Simulation summary

When rhombohedral Sn4Se3Te [R-3m] (lattice fixed to that of Pb4Se3Te) is calculated with DFT-PBEsol (remark: without LO-TO splitting), the highest-frequency Γ mode without LO–TO splitting is 138 1/cm.